DFT results

r2SCAN+D4 predicts that La2MgO4 in I4/mmm, No. 139 has a calculated VBM–CBM gap of 2.89 eV.
SCAN gives CsCl-type PdMg a DOS within ~0.2 eV of E_F of 0.416 states/eV per atom.
HSE06@PBE predicts that ordered Sn0.25Ge0.75Se0.5Te0.5 in Pm, No. 6 ((001) in-plane biaxial strain of -1%) has a calculated VBM–CBM gap of 0.48 eV.
DFT (PBEsol) predicts that Sn6Re6Lu in P6/mmm, No. 191 (+2.4% (0001) biaxial strain, out-of-plane dimension fixed) (remark: doubtful) has a strain energy per atom of 28.68 meV per atom.
DFT (PBE) gives Sr2Fe2OS2F2 in I4/mmm (+2% uniaxial strain along [100], other dimensions held) (remark: doubtful) a spin polarisation of the electronic states near the Fermi level of -59.57 %.
r2SCAN meta-GGA predicts that shcherbinaite (V2O5) has a calculated VBM–CBM gap of 2.04 eV. Experimentally, it has a band gap of 2.23 eV.
PET-OMat-S (machine-learned potential) predicts that zinc-blende Si0.5Ge0.5 has a cell volume per atom of 22.0 Å3/atom.
SevenNet-0+D3(BJ) (machine-learned potential) predicts that ordered In0.5Ga0.5AlO3 in R3, No. 146 (ε_[11-20] = +1.5%, uniaxial) has a strain energy per atom of 1.841 meV per atom and a uniaxial stress (tension positive) of 4.035 GPa.
DFT (PBE) predicts that VTiSi4 in F222, No. 22 (under an applied pressure of 3 GPa) has a DOS within ~0.2 eV of E_F of 0.331 states/eV per atom.
DFT (PBE) gives In6Se7 in P21/m, No. 11 (ε_[100] = +2%, uniaxial) a strain energy per atom of 1.500 meV per atom and a uniaxial stress (tension positive) of 0.922 GPa.
PBE+D3(BJ) gives CuAu-ordered In0.5Ga0.5P a cell volume per atom of 22.8 Å3/atom.
r2SCAN meta-GGA gives Ti2WNbO8 in Cm, No. 8 (+1% (001) biaxial strain, out-of-plane dimension fixed) a mean nearest-neighbor separation of 1.903 Å, a shortest Ti nearest-neighbour distance of 1.740 Å and a longest Ti–neighbour distance in the first coordination sphere of 2.201 Å.